Q: What does r2SCAN+rVV10 give for C$_{10}$H$_{20}$N$_{2}$O$_{8}$ in Pc, #7?
A: The calculated min. direct gap is 5.22 eV.

Q: What does r2SCAN give for LaRhGeN in P4/nmm, #129?
A: The principal component of the electric field gradient at the nitrogen site is 0.55 ×10²¹ V/m², the electric field gradient asymmetry η at the nitrogen nucleus is 0.00, the modulus of the nitrogen nuclear quadrupole coupling e²Qq/h is 0.273 MHz and the highest ν$_{NQR}$(N) is 0.205 MHz.

Q: What does r2SCAN give for NpOs$_{2}$ in Fd$\bar{3}$m, #227?
A: The optical dielectric constant (real part, 633 nm) is -7.4 and the imaginary part of the dielectric function at 633 nm is 34.

Q: What does r2SCAN give for EuTiO$_{3}$Cl in C2/m, #12?
A: The effective valence band density of states (300 K) is 4.4e+20 per cm³, the energy offset ΔE to the next same-spin valence band is 0.00 eV and the absolute energy difference between the majority- and minority-spin VBMs is 0.50 eV.